MACE-MPA-0 (machine-learned potential) predicts that Z-phase CrNNb has a ΔEf of -0.76 eV/atom. r2SCAN gives LaN₃W (space group No. 26) a ΔEf of -1.21 eV/atom. SevenNet-0 (machine-learned potential) predicts that Pt₈Zr (space group No. 139) has a ΔEf of -0.47 eV/atom. HSE06 predicts that HfNb2Mo3 (space group Amm2) has a ΔEf of 0.02 eV/atom. HSE06 gives Ba2SrHf2O7 (space group I4/mmm) a ΔEf of -3.31 eV/atom. PBEsol gives In5AlSb3As3 (space group P3m1) a ΔEf of -0.12 eV/atom. optB88-vdW gives Fe₂Zn₃ (space group No. 164) (remark: doubtful: it includes the strain energy of another functional's geometry) a ΔEf of 0.14 eV/atom. r²SCAN+D3(BJ) predicts that AlBiGaP (space group No. 9) has a ΔEf of -0.25 eV/atom. LDA predicts that YTi2TaO8 (space group I-4m2) (remark: doubtful: it includes the strain energy of another functional's geometry) has a ΔEf of -3.39 eV/atom. RPA@r²SCAN gives NbNiPt (space group No. 15) (remark: doubtful: it includes the strain energy of another functional's geometry) a ΔEf of -0.51 eV/atom. HSE06 predicts that CaFeMnGe2 (space group I-4m2) has a ΔEf of -0.33 eV/atom. HSE06 predicts that InK₅O₂S (space group No. 123) has a ΔEf of -0.94 eV/atom. r2SCAN predicts that F₆LiRu (space group No. 149) has a ΔEf of -2.33 eV/atom. HSE06 gives Ca₆Cd₃GaInMg (space group No. 107) a ΔEf of -0.32 eV/atom. LDA predicts that Mg4SSe2Te (space group R3m) has a ΔEf of -1.21 eV/atom. PBEsol+D3(BJ) gives AuLiTe (space group No. 186) a ΔEf of -0.46 eV/atom. PBEsol+D3 predicts that AgAsCu₂Te₄ (space group No. 121) (remark: doubtful: it includes the strain energy of another functional's geometry) has a ΔEf of 0.07 eV/atom. SevenNet-0 (machine-learned potential) predicts that MnNi3Ga2 (space group P-3m1) has a ΔEf of -0.33 eV/atom. LDA gives NbNiTa (space group No. 46) (remark: doubtful: it includes the strain energy of another functional's geometry) a ΔEf of -0.19 eV/atom. HSE06 gives MgYAu2Zn2 (space group P-3m1) (remark: doubtful: it includes the strain energy of another functional's geometry) a ΔEf of -0.58 eV/atom. PBEsol gives AlAsGaN (space group No. 31) a ΔEf of -0.34 eV/atom. PBEsol gives In6AlP7 (space group I-4m2) a ΔEf of -0.25 eV/atom. BLYP gives WRh7 (space group Fm-3m) a ΔEf of -0.10 eV/atom. r2SCAN predicts that Bi₃BrI₂Sr₆ (space group No. 12) has a ΔEf of -1.57 eV/atom. r2SCAN predicts that RuSn4P4 (space group P1) has a ΔEf of -0.19 eV/atom. AM05 gives CuPt₂Sc (space group No. 139) (remark: doubtful: it includes the strain energy of another functional's geometry) a ΔEf of -0.83 eV/atom. PET-OMAD-S (machine-learned potential) gives AlSSbZn (space group No. 160) a ΔEf of -0.41 eV/atom. r2SCAN gives IrMnSnTi (space group No. 216) a ΔEf of -0.39 eV/atom. r²SCAN+D3(BJ) predicts that Nb₃O₈W (space group No. 160) has a ΔEf of -2.32 eV/atom. PET-OMat-S (machine-learned potential) predicts that GaMoNbSc (space group No. 99) has a ΔEf of -0.25 eV/atom. WC predicts that CaCuF₄ (space group No. 14) (remark: doubtful: it includes the strain energy of another functional's geometry) has a ΔEf of -2.65 eV/atom. LAK gives AlB₄N₅ (space group No. 160) (remark: doubtful: it includes the strain energy of another functional's geometry) a ΔEf of -1.09 eV/atom.